DFT results

1. W3MoS2Se6 (#156), V_Se× center (site 6 of 6), 36-atom simulation cell, with respect to the elemental phases: DFT (LDA) (remark: doubtful: it includes the strain energy of another functional's geometry) defect formation energy 3.04 eV
2. H2Zn4AsPO10 (#1): DFT-PBEsol mean As–neighbor distance (4 nearest neighbors) 1.702 Å
3. Au2Cu3 (#12), (001) facet, 11.1 Å thick film: PET-OMat-S (machine-learned potential) γ_surf 1.15 J/m2; vs experiment: Cu0.6Au0.4 (alloy): mean surface energy 0.93 J/m² (1123 K)
4. Ga3YN4 (P3m1), In substituting for Ga (site 1 of 3), 1 in 12: HSE06@PBE calculated maximum bandgap in the neighbourhood of the Fermi energy 2.560 eV, calculated E_gap (HOMO-LUMO) 2.560 eV
5. YAl2Ge2 (#164), Sb_Ge center, 1 in every 12 substituted: DFT-PBEsol density of states within about 0.4 eV of the Fermi energy 0.321 states/eV per atom
6. Cu2SeBr (#160), (11-20) facet, 7.7 Å thick film: DFT-PBEsol γ_surf 0.31 J/m2
7. K2Hg2BiSb (#187), Ag_Hg center (next to 3 Sb), 1 in every 8 substituted: DFT-PBE (remark: doubtful: it includes the strain energy of another functional's geometry) energy of substitution 0.46 eV
8. galena (PbS) (#225), V_Pb× center, 32 atoms per supercell: DFT-r2SCAN average outward displacement of the defect's nearest neighbors 0.063 Å, largest displacement of a host atom 0.080 Å
9. ZrTe5, two-dimensional crystal: DFT-PBEsol (remark: doubtful: it includes the strain energy of another functional's geometry) E_form -0.47 eV per atom
10. Mg2ZnO3 (#164), (11-20) facet, 9.0 Å thick film: DFT-PBEsol avg. NN distance r_NN 2.032 Å, film thickness (nucleus to nucleus) 7.423 Å, minimum interatomic distance 1.984 Å
11. NbW3Se2S6 (#6): r2SCAN+D3(BJ) E_form -0.82 eV per atom
12. MoN (#139), (110) facet, 6.0 Å thick film: DFT-PBE (remark: doubtful) density of states within about 0.2 eV of the Fermi energy 0.280 states/eV per atom